ReOCl4 (I4) by GW (G₀W₀@r2SCAN) -> computed widest gap near the Fermi level 2.129 eV, computed gap between filled and empty levels 2.129 eV
SrMg2Bi2 (C2/m) by DFT-PBEsol -> volume 31 Å³/atom
monoclinic cesium tetrafluoroarsenate(III) (C2), (100)-oriented surface, 11.4 Å thick by WC -> surface energy 0.1 J/m2
CN (Pnnm) by DFT-PBEsol -> volume 6 Å³/atom
tetragonal ordered Ba2.5Ca0.5Mg2 (P4/mmm), (101)-oriented surface, 12.6 Å thick by r2SCAN+SOC (remark: doubtful) -> density of states within about 0.2 eV of the Fermi level 1.178 states/eV per atom
monoclinic Sn2PtS6 (C2/m) by DFT (LDA) (remark: doubtful: it includes the strain energy of another functional's geometry) -> energy of formation -0.5 eV/atom
tiemannite (mercury selenide), cobalt replacing mercury (Co_{Hg}), on 1 of 27 sublattice sites by r2SCAN+rVV10 (remark: doubtful: the moment doesn't fit the electron count, so bands are partly filled on this k-mesh) -> net spin moment of the cell 2.751 μB, largest spin moment on one atom 2.386 μB
rhombohedral BaPdZnAl (R3m) by DFT-PBEsol -> elastic constant C13 19.93 GPa, elastic constant C33 80.63 GPa, elastic constant C44 8.49 GPa, Poisson's ratio (Hill average) 0.336, longitudinal speed of sound in a polycrystal 3.710 km/s, transverse speed of sound in a polycrystal 1.842 km/s
tetragonal MgAgSn (I4/mmm), (110)-oriented surface, 9.0 Å thick by DFT (r2SCAN) -> density of states within about 0.2 eV of the Fermi level 0.265 states/eV per atom
tetragonal copper thiophosphate (I-42m), arsenic replacing phosphorus (As_{P}), on 1 of 4 sublattice sites by DFT-PBEsol -> substitution energy 0.7 eV
rhombohedral Rh3Cu5 (R-3m), neutral rhodium monovacancy (V_{Rh}), periodic cell with 32 atoms by optPBE-vdW -> density of states within about 0.4 eV of the Fermi level 0.867 states/eV per atom
trigonal Sn2As2Se5 (P-3m1), sulfur replacing selenium (S_{Se}) (next to 3 As), on 1 of 20 sublattice sites by rVV10 -> substitution energy 0.0 eV